First-principles data

[PBE0] Ag2CdSiTe4 (I-42m), on the lattice of Ag2ZnSiTe4: calculated E_g = 1.84 eV
[DFT-r2SCAN] RbAgHfF6 (P312), on the lattice of KAgHfF6: calculated E_g = 3.78 eV